When Ag at the coincidence interface of Cu(111) with Mo(110) (one solute atom per 1.11 nm², matched at 10:8 surface cells, rotated by 5.3°, Mo strained by 0.3% and -1.7%) is calculated with RPBE (remark: the same calculation in r2SCAN missed its lab check; an idealized interface, with no sites tried inside the Mo; the conductor would break within itself first), the ΔW_sep per solute atom (Rice-Wang), solute on the Mo fracture surface, negative for embrittlement is -0.54 eV.

We ran DFT (PBEsol) on O at the Σ13 (510)[001] symmetric tilt grain boundary in bcc W (one impurity atom per 0.77 nm²) (remark: only its sign in r2SCAN was checked against measurements; the fracture surfaces are metastable) and found that its change in ideal work of separation per segregant atom, Rice-Wang thermodynamic model, segregant at its most favourable site on either fracture surface (negative if embrittling) is -2.01 eV.

We ran DFT (r2SCAN) on Ti at the Ru(0001)/N-terminated WC-type TaN(0001) coincidence interface (one solute per 1.01 nm² of interface, lattice-matched at 16:13 surface cells with a 13.9° twist, mismatch strain of 2.2% and 2.2% taken up by TaN) (remark: this method missed its lab check; an idealized interface, with no sites tried inside the TaN; the fracture surfaces are metastable) and found that its ΔW_sep per solute atom (Rice-Wang), solute on the Ru fracture surface, negative for embrittlement is 1.72 eV and its change in work of separation per area for cleavage that leaves the solute on ruthenium is 0.27 J m⁻².

We ran RPBE on Pd at the Σ5 (001) twist grain boundary in bcc Mo (one impurity atom per 0.99 nm²) (remark: only its sign in r2SCAN was checked against measurements) and found that its change in ideal work of separation per segregant atom, Rice-Wang thermodynamic model, segregant at its most favourable site on either fracture surface (negative if embrittling) is -0.98 eV.

When Co-for-Al substitution at the coincidence-site-lattice interface of θ-CuAl2(001) (Al-terminated) and α-quartz SiO2(0001) (O-terminated) (one solute per 1.08 nm² of interface, lattice-matched at 3:5 surface cells with a 15° twist, mismatch strain of 3.5% and -0.4% taken up by SiO2) is calculated with RPBE (remark: the same calculation in r2SCAN missed its lab check; an idealized interface, with no sites tried inside the SiO2; the partner has distorted; the fracture surfaces are metastable; may depend strongly on the coverage; the conductor would break within itself first; the bare oxygen-rich face may have a lower form), the solute-induced change in the work of separation per solute atom in the Rice-Wang model, solute on the CuAl2 side after fracture (negative = embrittling) is 0.81 eV.

We ran RPBE on interstitial O at the Σ5 (310)[001] symmetric tilt grain boundary in rock-salt TiN (one impurity atom per 0.57 nm²) (remark: not checked against measurements) and found that its change in ideal work of separation per segregant atom, Rice-Wang thermodynamic model, segregant at its most favourable site on either fracture surface (negative if embrittling) is -1.71 eV.

We ran DFT (r2SCAN) on Ga in fcc Al at the Σ = 11 symmetric tilt boundary, GB plane (113), rotation axis [1-10] (one impurity atom per 0.93 nm²) (remark: only its sign was checked against measurements) and found that its change in ideal work of separation per segregant atom, Rice-Wang thermodynamic model, segregant at its most favourable site on either fracture surface (negative if embrittling) is -0.32 eV and its change in work of separation per unit area (solute at its most stable site on either fracture surface) is -0.06 J m⁻².

We ran DFT (r2SCAN) on P occupying Al sites at the coincidence-lattice interface of IrAl(110) against Ta-terminated TaN(0001) (WC structure) (one solute per 1.14 nm² of interface, lattice-matched at 9:16 surface cells with a 5.9° twist, mismatch strain of -0.4% and -4.2% taken up by TaN) (remark: this method missed its lab check; an idealized interface, with no sites tried inside the TaN; the host has moments that may be an artifact; the conductor would break within itself first) and found that its solute-induced change in the work of separation per solute atom in the Rice-Wang model, solute on the TaN side after fracture (negative = embrittling) is -0.38 eV and its areal change in work of separation caused by the solute (negative if embrittling), solute on the TaN fracture surface is -0.05 J m⁻².

We ran DFT (r2SCAN) on Ge at the coincidence interface of Mo(110) with Si-terminated 3C-SiC(111) (one solute atom per 0.84 nm², matched at 6:5 surface cells, rotated by 19.5°, SiC strained by 2.3% and 0.2%) (remark: this method missed its lab check; an idealized interface, with no sites tried inside the SiC) and found that its ΔW_sep per solute atom (Rice-Wang), solute on the Mo fracture surface, negative for embrittlement is -1.60 eV and its change in work of separation per area for cleavage that leaves the solute on molybdenum is -0.30 J m⁻².

When zinc atom replacing aluminum at the Σ3 [1-10](112) symmetric tilt grain boundary in IrAl of CsCl type (one impurity atom per 0.88 nm²) is calculated with RPBE (remark: not checked against measurements), the change in ideal work of separation per segregant atom, Rice-Wang thermodynamic model, segregant at its most favourable site on either fracture surface (negative if embrittling) is 0.07 eV.

We ran DFT (r2SCAN) on palladium at the coincidence-lattice interface between the (110) face of Mo and the (001) face of TiN (one solute per 0.84 nm² of interface, lattice-matched at 12:10 surface cells with a 26.2° twist, mismatch strain of -1.9% and -4.1% taken up by TiN) (remark: this method missed its lab check; an idealized interface, with no sites tried inside the TiN; the fracture surfaces are metastable) and found that its solute-induced change in the work of separation per solute atom in the Rice-Wang model, solute on the TiN side after fracture (negative = embrittling) is 1.95 eV and its areal change in work of separation caused by the solute (negative if embrittling), solute on the TiN fracture surface is 0.37 J m⁻².

When Mo at the coincidence interface of Cu(111) with Ti-terminated TiN(111) (one solute atom per 0.66 nm², matched at 4:3 surface cells, rotated by 30°, TiN strained by -2.4% and -2.4%) is calculated with DFT (r2SCAN) (remark: this method missed its lab check; an idealized interface, with no sites tried inside the TiN; the conductor would break within itself first), the ΔW_sep per solute atom (Rice-Wang), solute on the Cu fracture surface, negative for embrittlement is 1.03 eV and the change in work of separation per area for cleavage that leaves the solute on copper is 0.25 J m⁻².